Relaxed structures from a DFT study of Si2H6 adsorbed on Si-terminated Mo3Si(110) precovered with 7.4 Br per nm²

They can include metastable forms and reference structures, such as a clean host or a free molecule. Learned potentials proposed many of the starting structures, and made any amorphous part.

A slab (Br10H6Mo48Si26), relaxed in rev-vdW-DF2 with the first 32 atoms held:
90
Lattice="11.9807 0 0 -3.9936 11.2955 0 0 0 27.5" pbc="T T F"
Si 5.99 0 6
Si 9.984 1.412 6
Si 1.997 2.824 6
Si 5.99 4.236 6
Si -1.997 5.648 6
Si 1.997 7.06 6
Si 5.99 8.472 6
Si -1.997 9.884 6
Mo 0.499 0.706 6.865
Mo 3.494 0.706 6.865
Mo -0.499 3.53 6.865
Mo 8.486 3.53 6.865
Mo 4.493 6.354 6.865
Mo 7.488 6.354 6.865
Mo 0.499 9.178 6.865
Mo 3.494 9.178 6.865
Mo 7.987 0.706 7.729
Mo 5.99 2.118 7.729
Mo 3.994 3.53 7.729
Mo 1.997 4.942 7.729
Mo 0 6.354 7.729
Mo -1.997 7.766 7.729
Mo 7.987 9.178 7.729
Mo 5.99 10.589 7.729
Mo 1.498 2.118 8.594
Mo 10.483 2.118 8.594
Mo 6.489 4.942 8.594
Mo 9.485 4.942 8.594
Mo 2.496 7.766 8.594
Mo 5.491 7.766 8.594
Mo -1.498 10.589 8.594
Mo 1.498 10.589 8.594
Si 4.009 1.42 9.438
Si 7.984 2.817 9.421
Si -0.014 4.249 9.42
Si 3.986 5.639 9.441
Si 7.99 7.05 9.441
Si -0.01 8.475 9.43
Si 4.002 9.885 9.429
Si -3.978 11.288 9.437
Mo 9.438 0.612 10.323
Mo 6.548 0.771 10.318
Mo 5.451 3.474 10.334
Mo 2.545 3.591 10.324
Mo 1.428 6.284 10.312
Mo 6.568 9.249 10.332
Mo -1.451 6.479 10.369
Mo -2.556 9.061 10.371
Mo 2.009 0.739 11.103
Mo 0.016 2.129 11.136
Mo 9.981 3.514 11.063
Mo 3.997 7.763 11.073
Mo 1.995 9.171 11.143
Mo -0.004 10.587 11.11
Mo 7.974 4.932 11.152
Mo 5.986 6.339 11.159
Mo 7.587 2.278 12.047
Mo 0.419 4.759 12.024
Mo 4.398 2.013 12.07
Mo 3.596 5.025 12.065
Mo 4.359 10.434 12.091
Mo 7.584 10.792 12.081
Mo 8.316 7.511 12.245
Mo -0.319 8.029 12.236
Si 6.044 0.027 12.704
Si 9.98 1.387 12.688
Si 9.979 5.597 12.659
Si 2.01 7.032 12.668
Si 5.97 8.468 12.672
Si -1.986 9.93 12.669
Si 2.058 2.872 12.854
Si 5.941 4.167 12.868
Br -0.753 4.836 14.493
Br -3.246 10.655 14.533
Br 4.871 0.832 14.591
Br 8.691 2.095 14.584
Br 3.043 6.192 14.588
Br 4.97 9.463 14.604
Br 8.293 7.306 14.751
Br -0.177 8.273 14.757
Br 1.84 2.647 15.143
Br 6.131 4.482 15.132
H 9.088 4.686 16.893
H 0.554 6.21 17.262
H 0.422 3.922 18.058
Si 9.564 5.364 18.136
H 9.063 6.771 18.136
Si -0.074 5.315 18.28
H 8.98 4.649 19.311
H 0.358 5.761 19.639

A slab (Br10H6Mo48Si26), relaxed in rev-vdW-DF2 with the first 32 atoms held:
90
Lattice="11.9807 0 0 -3.9936 11.2955 0 0 0 27.5" pbc="T T F"
Si 5.99 0 6
Si 9.984 1.412 6
Si 1.997 2.824 6
Si 5.99 4.236 6
Si -1.997 5.648 6
Si 1.997 7.06 6
Si 5.99 8.472 6
Si -1.997 9.884 6
Mo 0.499 0.706 6.865
Mo 3.494 0.706 6.865
Mo -0.499 3.53 6.865
Mo 8.486 3.53 6.865
Mo 4.493 6.354 6.865
Mo 7.488 6.354 6.865
Mo 0.499 9.178 6.865
Mo 3.494 9.178 6.865
Mo 7.987 0.706 7.729
Mo 5.99 2.118 7.729
Mo 3.994 3.53 7.729
Mo 1.997 4.942 7.729
Mo 0 6.354 7.729
Mo -1.997 7.766 7.729
Mo 7.987 9.178 7.729
Mo 5.99 10.589 7.729
Mo 1.498 2.118 8.594
Mo 10.483 2.118 8.594
Mo 6.489 4.942 8.594
Mo 9.485 4.942 8.594
Mo 2.496 7.766 8.594
Mo 5.491 7.766 8.594
Mo -1.498 10.589 8.594
Mo 1.498 10.589 8.594
Si 4.01 1.42 9.436
Si 7.984 2.817 9.421
Si -0.014 4.249 9.422
Si 3.986 5.639 9.441
Si 7.989 7.051 9.441
Si -0.01 8.474 9.429
Si 4.002 9.885 9.43
Si -3.978 11.288 9.436
Mo 9.438 0.612 10.323
Mo 6.548 0.771 10.318
Mo 5.451 3.475 10.333
Mo 2.545 3.591 10.324
Mo 1.427 6.284 10.313
Mo 6.569 9.25 10.334
Mo -1.452 6.477 10.369
Mo -2.555 9.061 10.37
Mo 2.009 0.74 11.103
Mo 0.016 2.13 11.137
Mo 9.981 3.514 11.064
Mo 3.996 7.762 11.072
Mo 1.995 9.171 11.143
Mo -0.004 10.587 11.11
Mo 7.975 4.932 11.152
Mo 5.986 6.337 11.158
Mo 7.588 2.279 12.048
Mo 0.42 4.76 12.028
Mo 4.395 2.013 12.067
Mo 3.595 5.025 12.065
Mo 4.359 10.434 12.091
Mo 7.587 10.796 12.081
Mo 8.318 7.509 12.243
Mo -0.321 8.026 12.233
Si 6.044 0.025 12.702
Si 9.979 1.388 12.688
Si 9.981 5.596 12.664
Si 2.01 7.033 12.669
Si 5.972 8.463 12.669
Si -1.984 9.93 12.668
Si 2.057 2.874 12.855
Si 5.942 4.169 12.866
Br -0.766 4.838 14.508
Br -3.245 10.654 14.531
Br 4.859 0.864 14.573
Br 8.68 2.083 14.586
Br 3.043 6.201 14.592
Br 4.99 9.454 14.598
Br 8.285 7.306 14.751
Br -0.19 8.264 14.753
Br 1.846 2.64 15.145
Br 6.125 4.48 15.132
H 2.495 9.974 16.309
H -1.134 10.443 17.052
Si 1.918 9.641 17.646
H 1.687 8.166 17.707
H 4.17 1 17.914
Si -0.072 10.826 18.03
H 2.923 10.009 18.69
H -0.567 10.536 19.409

A slab (Br10H6Mo48Si26), relaxed in rev-vdW-DF2 with the first 32 atoms held:
90
Lattice="11.9807 0 0 -3.9936 11.2955 0 0 0 27.5" pbc="T T F"
Si 5.99 0 6
Si 9.984 1.412 6
Si 1.997 2.824 6
Si 5.99 4.236 6
Si -1.997 5.648 6
Si 1.997 7.06 6
Si 5.99 8.472 6
Si -1.997 9.884 6
Mo 0.499 0.706 6.865
Mo 3.494 0.706 6.865
Mo -0.499 3.53 6.865
Mo 8.486 3.53 6.865
Mo 4.493 6.354 6.865
Mo 7.488 6.354 6.865
Mo 0.499 9.178 6.865
Mo 3.494 9.178 6.865
Mo 7.987 0.706 7.729
Mo 5.99 2.118 7.729
Mo 3.994 3.53 7.729
Mo 1.997 4.942 7.729
Mo 0 6.354 7.729
Mo -1.997 7.766 7.729
Mo 7.987 9.178 7.729
Mo 5.99 10.589 7.729
Mo 1.498 2.118 8.594
Mo 10.483 2.118 8.594
Mo 6.489 4.942 8.594
Mo 9.485 4.942 8.594
Mo 2.496 7.766 8.594
Mo 5.491 7.766 8.594
Mo -1.498 10.589 8.594
Mo 1.498 10.589 8.594
Si 3.997 1.415 9.413
Si 7.988 2.811 9.443
Si 3.983 5.641 9.413
Si 7.989 7.07 9.44
Si 0.003 8.475 9.43
Si 3.997 9.896 9.446
Si -3.988 11.293 9.404
Si 0.003 4.254 9.458
Mo 9.444 0.662 10.338
Mo 5.453 3.443 10.296
Mo 2.538 3.606 10.299
Mo -1.455 6.421 10.327
Mo 6.566 0.782 10.358
Mo 1.432 6.279 10.365
Mo -2.559 9.084 10.359
Mo 6.554 9.262 10.357
Mo 2.004 0.689 11.112
Mo 0.001 2.121 11.139
Mo 7.983 4.945 11.103
Mo 5.987 6.351 11.075
Mo 3.954 7.749 11.079
Mo 0.057 10.624 11.1
Mo 9.987 3.519 11.162
Mo 2.005 9.177 11.15
Mo 3.576 5.082 12.033
Mo 7.657 10.756 12.034
Mo 4.413 1.979 12.127
Mo -0.355 7.889 12.054
Mo 4.401 10.501 12.07
Mo 7.63 2.308 12.206
Mo 8.278 7.694 12.22
Mo 0.363 4.752 12.257
Si 5.981 4.221 12.65
Si 2.025 2.847 12.684
Si -1.968 5.639 12.679
Si 5.842 8.38 12.661
Si -1.847 9.885 12.655
Si 6.034 -0.001 12.832
Si 10.013 1.383 12.829
Si 2.023 7.039 12.834
H 4.929 1.978 13.821
Br 8.124 9.592 14.337
H 1.825 2.479 14.36
Si 3.334 1.818 14.528
Br 4.851 5.142 14.529
Br -0.662 8.752 14.526
Br 4.855 9.482 14.531
H 2.846 0.413 14.623
Br 8.776 6.184 14.582
Br 7.591 2.714 14.722
Br 0.177 4.631 14.784
Br 10.705 1.44 15.03
Br 2.292 7.306 15.104
Br 1.816 11.038 15.15
Si 3.731 2.693 16.685
H 2.969 3.958 16.877
H 5.182 2.883 16.951
H 3.178 1.635 17.585

A slab (Br10H6Mo48Si26), relaxed in rev-vdW-DF2 with the first 32 atoms held:
90
Lattice="11.9807 0 0 -3.9936 11.2955 0 0 0 27.5" pbc="T T F"
Si 5.99 0 6
Si 9.984 1.412 6
Si 1.997 2.824 6
Si 5.99 4.236 6
Si -1.997 5.648 6
Si 1.997 7.06 6
Si 5.99 8.472 6
Si -1.997 9.884 6
Mo 0.499 0.706 6.865
Mo 3.494 0.706 6.865
Mo -0.499 3.53 6.865
Mo 8.486 3.53 6.865
Mo 4.493 6.354 6.865
Mo 7.488 6.354 6.865
Mo 0.499 9.178 6.865
Mo 3.494 9.178 6.865
Mo 7.987 0.706 7.729
Mo 5.99 2.118 7.729
Mo 3.994 3.53 7.729
Mo 1.997 4.942 7.729
Mo 0 6.354 7.729
Mo -1.997 7.766 7.729
Mo 7.987 9.178 7.729
Mo 5.99 10.589 7.729
Mo 1.498 2.118 8.594
Mo 10.483 2.118 8.594
Mo 6.489 4.942 8.594
Mo 9.485 4.942 8.594
Mo 2.496 7.766 8.594
Mo 5.491 7.766 8.594
Mo -1.498 10.589 8.594
Mo 1.498 10.589 8.594
Si 4.01 1.42 9.436
Si 7.984 2.817 9.421
Si -0.014 4.249 9.422
Si 3.986 5.639 9.441
Si 7.989 7.051 9.441
Si -0.011 8.474 9.429
Si 4.002 9.885 9.43
Si -3.978 11.288 9.436
Mo 9.438 0.612 10.324
Mo 6.548 0.771 10.318
Mo 5.451 3.475 10.333
Mo 2.545 3.592 10.324
Mo 1.427 6.284 10.313
Mo 6.569 9.25 10.334
Mo -1.452 6.477 10.369
Mo -2.556 9.061 10.37
Mo 2.009 0.74 11.102
Mo 0.016 2.13 11.137
Mo 9.981 3.514 11.065
Mo 3.996 7.762 11.072
Mo 1.994 9.171 11.143
Mo -0.004 10.586 11.109
Mo 7.975 4.932 11.152
Mo 5.986 6.337 11.158
Mo 7.588 2.279 12.048
Mo 0.42 4.761 12.028
Mo 4.396 2.013 12.066
Mo 3.595 5.025 12.065
Mo 4.36 10.433 12.091
Mo 7.588 10.795 12.081
Mo 8.318 7.509 12.243
Mo -0.321 8.026 12.233
Si 6.045 0.025 12.701
Si 9.979 1.388 12.689
Si 9.981 5.596 12.664
Si 2.009 7.032 12.668
Si 5.972 8.463 12.669
Si -1.984 9.93 12.668
Si 2.057 2.874 12.855
Si 5.942 4.168 12.866
Br -0.768 4.837 14.508
Br -3.244 10.653 14.532
Br 4.852 0.858 14.57
Br 8.679 2.078 14.586
Br 3.046 6.202 14.591
Br 4.99 9.457 14.598
Br 8.286 7.305 14.751
Br -0.191 8.263 14.753
Br 1.843 2.64 15.144
Br 6.126 4.477 15.132
H 2.383 9.604 16.294
H -0.954 11.074 17.035
H 6.634 0.34 17.59
Si 2.091 10.245 17.612
H -0.757 8.876 18.05
Si -0.215 10.268 18.052
H 2.802 9.474 18.676
H -0.454 10.87 19.398

A slab (Br10H6Mo48Si26), relaxed in rev-vdW-DF2 with the first 32 atoms held:
90
Lattice="11.9807 0 0 -3.9936 11.2955 0 0 0 27.5" pbc="T T F"
Si 5.99 0 6
Si 9.984 1.412 6
Si 1.997 2.824 6
Si 5.99 4.236 6
Si -1.997 5.648 6
Si 1.997 7.06 6
Si 5.99 8.472 6
Si -1.997 9.884 6
Mo 0.499 0.706 6.865
Mo 3.494 0.706 6.865
Mo -0.499 3.53 6.865
Mo 8.486 3.53 6.865
Mo 4.493 6.354 6.865
Mo 7.488 6.354 6.865
Mo 0.499 9.178 6.865
Mo 3.494 9.178 6.865
Mo 7.987 0.706 7.729
Mo 5.99 2.118 7.729
Mo 3.994 3.53 7.729
Mo 1.997 4.942 7.729
Mo 0 6.354 7.729
Mo -1.997 7.766 7.729
Mo 7.987 9.178 7.729
Mo 5.99 10.589 7.729
Mo 1.498 2.118 8.594
Mo 10.483 2.118 8.594
Mo 6.489 4.942 8.594
Mo 9.485 4.942 8.594
Mo 2.496 7.766 8.594
Mo 5.491 7.766 8.594
Mo -1.498 10.589 8.594
Mo 1.498 10.589 8.594
Si 3.999 1.41 9.395
Si 7.983 2.814 9.44
Si 0.003 4.257 9.44
Si 3.979 5.657 9.42
Si 7.994 7.065 9.416
Si 0.007 8.446 9.447
Si 3.997 9.9 9.447
Si 7.983 11.29 9.414
Mo 6.536 0.752 10.342
Mo 5.429 3.459 10.291
Mo 2.546 3.62 10.296
Mo -2.529 9.079 10.316
Mo 6.518 9.283 10.323
Mo 9.421 0.648 10.366
Mo 1.449 6.284 10.4
Mo -1.425 6.428 10.395
Mo 2.011 0.71 11.059
Mo -0.023 2.124 11.109
Mo 9.985 3.548 11.145
Mo 7.998 4.953 11.091
Mo 5.972 6.349 11.084
Mo 3.993 7.772 11.129
Mo 0.006 10.578 11.121
Mo 2.001 9.184 11.17
Mo 4.385 1.973 12.044
Mo 8.373 7.61 12.013
Mo 7.586 10.795 12.01
Mo 7.586 2.229 12.067
Mo 0.367 4.758 12.185
Mo 3.625 4.968 12.185
Mo -0.36 7.98 12.227
Mo 4.372 10.446 12.224
Si 1.941 2.756 12.633
Si 6.05 4.24 12.65
Si 5.95 8.487 12.656
Si -1.999 9.9 12.658
Si 9.987 1.449 12.837
Si 9.895 5.621 12.838
Si 2.092 7.104 12.824
Si 1.947 11.294 12.842
H 4.485 1.92 13.869
H 3.107 4.972 13.881
Si 3.783 3.389 14.156
H 2.222 2.774 14.304
Br 7.087 7.701 14.509
Br -3.146 10.764 14.515
Br 7.046 3.071 14.591
Br 0.535 4.728 14.693
Br -0.504 8.131 14.718
Br 4.58 10.319 14.726
Br 10.391 1.9 15.044
Br 2.835 7.338 14.994
Br 9.376 5.439 15.066
Br 1.325 11.075 15.065
Si 4.181 3.66 16.47
H 5.13 4.801 16.607
H 4.744 2.401 17.026
H 2.865 3.987 17.085

A slab (Br10H6Mo48Si26), relaxed in rev-vdW-DF2 with the first 32 atoms held:
90
Lattice="11.9807 0 0 -3.9936 11.2955 0 0 0 25" pbc="T T F"
Si 5.99 0 6
Si 9.984 1.412 6
Si 1.997 2.824 6
Si 5.99 4.236 6
Si -1.997 5.648 6
Si 1.997 7.06 6
Si 5.99 8.472 6
Si -1.997 9.884 6
Mo 0.499 0.706 6.865
Mo 3.494 0.706 6.865
Mo -0.499 3.53 6.865
Mo 8.486 3.53 6.865
Mo 4.493 6.354 6.865
Mo 7.488 6.354 6.865
Mo 0.499 9.178 6.865
Mo 3.494 9.178 6.865
Mo 7.987 0.706 7.729
Mo 5.99 2.118 7.729
Mo 3.994 3.53 7.729
Mo 1.997 4.942 7.729
Mo 0 6.354 7.729
Mo -1.997 7.766 7.729
Mo 7.987 9.178 7.729
Mo 5.99 10.589 7.729
Mo 1.498 2.118 8.594
Mo 10.483 2.118 8.594
Mo 6.489 4.942 8.594
Mo 9.485 4.942 8.594
Mo 2.496 7.766 8.594
Mo 5.491 7.766 8.594
Mo -1.498 10.589 8.594
Mo 1.498 10.589 8.594
Si 3.998 1.412 9.418
Si 3.998 5.639 9.419
Si 7.998 7.071 9.429
Si -0.016 8.491 9.429
Si 3.999 9.888 9.449
Si -3.981 11.284 9.411
Si 7.973 2.809 9.454
Si 0.002 4.249 9.459
Mo 9.437 0.647 10.329
Mo 5.455 3.44 10.316
Mo 2.534 3.619 10.308
Mo 1.453 6.301 10.338
Mo -1.448 6.43 10.335
Mo 6.556 9.262 10.328
Mo 6.544 0.776 10.351
Mo -2.562 9.072 10.411
Mo 1.998 0.714 11.08
Mo -0.014 2.113 11.138
Mo 9.969 3.495 11.119
Mo 7.987 4.925 11.149
Mo 5.995 6.362 11.094
Mo 3.972 7.761 11.095
Mo 0.022 10.616 11.124
Mo 2.005 9.181 11.15
Mo 3.579 5.122 12.029
Mo -0.332 7.933 12.048
Mo 7.612 10.805 12.042
Mo 4.401 1.947 12.051
Mo 0.46 4.832 12.116
Mo 4.4 10.524 12.069
Mo 7.534 2.202 12.244
Mo 8.284 7.474 12.21
Si 5.956 8.465 12.649
Si 1.987 2.89 12.688
Si 5.982 4.177 12.681
Si 9.994 5.606 12.669
Si -1.942 9.93 12.722
Si 9.976 1.409 12.823
Si 6.015 0.024 12.856
Si 2.009 7.034 12.856
H 7.649 1.858 14.145
Br 3.208 2.024 14.54
Br 4.806 5.22 14.464
Br -0.719 8.659 14.513
Br -3.449 10.738 14.5
Br -0.738 5.119 14.591
Br 5.045 9.451 14.565
Br 8.083 7.22 14.737
Br 10.415 1.831 15.082
Br 2.252 7.231 15.148
Br 1.786 10.958 15.143
H 7.961 3.991 15.361
Si 7.301 2.653 15.461
H 5.827 2.824 15.484
H 8.477 0.048 17.032
Si 7.971 1.409 17.351
H 9.028 2.19 18.061
H 6.769 1.301 18.235
